Simulation summary

crystal & symmetry & theory & result \\
\hline
Nd2OsSi2 & C2/m & r2SCAN & crystallographic density D$_x$ 8.22 g cm⁻³; energy above the lowest-energy combination of other phases 0 meV atom⁻¹; DOS(E$_F$) 0.50 per eV per atom \\
TiP2Se6 & R3 & r2SCAN+rVV10 & crystallographic density D$_x$ 4.19 g cm⁻³; energy above the lowest-energy combination of other phases -40 meV atom⁻¹; E$_{coh}$ 3.65 eV/atom \\
Na15Ba12PdAs16 & Cm & r2SCAN+rVV10 & crystallographic density D$_x$ 4.55 g cm⁻³; energy above the lowest-energy combination of other phases 21 meV atom⁻¹; E$_{coh}$ 3.17 eV/atom; DOS(E$_F$) 0.21 per eV per atom \\
TlBS$_2$ & R$\bar{3}$m, No. 166 & r2SCAN+rVV10 & crystallographic density D$_x$ 5.66 g cm⁻³; energy above the lowest-energy combination of other phases -29 meV atom⁻¹; E$_{coh}$ 4.24 eV/atom \\